DFT results

At the rev-vdW-DF2 level, SiCl3F adsorbed on Si-terminated CoSi2(111) shows a F–Si bond length in the adsorbate of 1.59 Å and a Si–Cl bond length in the adsorbate of 2.03 Å.